## Bi5NiPd10Te7(0001) (P3m1, trigonal), spin polarization neglected
r2SCAN results
E_surf: 0.17 J/m2

## Ti10Ge3Si3 (P-62m), (0001) surface
r2SCAN results
E_surf: 1.98 J/m2

## Ti2ReAl (Fm-3m), (210) surface
PBEsol results
E_surf: 2.51 J/m2

## half-Heusler LiMgSb(110)
r2SCAN+rVV10 results
E_surf: 0.26 J/m2

## ZrMo3N6(010) (Pmn2_1, orthorhombic)
r2SCAN results
E_surf: 2.11 J/m2

## Th2GeTe(10-14) (R-3m, rhombohedral)
r2SCAN results
E_surf: 0.80 J/m2

## Sc13Ru7IrPt6Si (P1), (100) surface
r2SCAN results
E_surf: 1.96 J/m2

## Ti3Co4Be7Si(311) (Fm-3m, cubic), spin polarization neglected
r2SCAN results
E_surf: 2.70 J/m2

## Cu6Ga2Al(10-10) (P-62m, hexagonal)
PBEsol results
E_surf: 1.36 J/m2

## LuHf2ZrN5(30-1) (Cm, monoclinic)
r2SCAN results
E_surf: 1.39 J/m2

## CaYAlO4 (I4mm), (101) surface
r2SCAN results
E_surf: 1.53 J/m2

## Ta3Cr3N(331) (Fd-3m, cubic)
r2SCAN results
E_surf: 2.86 J/m2

## Ba2HgTe2 (P4/nmm), (001) surface
r2SCAN+rVV10 results
E_surf: 0.25 J/m2

## GaSiAsO6 (P312), (11-22) surface
r2SCAN results
E_surf: 1.41 J/m2

## ordered Li6Mg0.25Zn1.75P(02-21) (P3m1, trigonal)
r2SCAN results
E_surf: 0.61 J/m2

## Rb2GeBr4(001) (Pnma, orthorhombic), terminated at a different atomic plane
r2SCAN results
E_surf: 0.12 J/m2

## Rb4Nb4SbO6(B2O5)3(BO3) (P1, triclinic), (100) slab
r2SCAN results
E_surf: 0.28 J/m2

## Na2W3S4(21-31) (R-3, rhombohedral)
r2SCAN results
remark: perhaps lowered by a distortion
E_surf: 0.63 J/m2

## Cs2Ge2SiO7(010) (C2/c, monoclinic)
r2SCAN+rVV10 results
E_surf: 0.38 J/m2

## Cu24Al7Sn(100) (Fm-3m, cubic)
PBEsol results
E_surf: 1.75 J/m2

## HfGe7O16 (P2), (011) surface
r2SCAN results
E_surf: 1.09 J/m2

## L21 Co2TiGa(331)
r2SCAN results
E_surf: 2.55 J/m2

## CaSn2As2 (R-3m), (0001) surface
r2SCAN+rVV10 results
E_surf: 0.34 J/m2

## Cd6GeTe8(111) (F-43m, cubic)
r2SCAN+rVV10 results
E_surf: 0.32 J/m2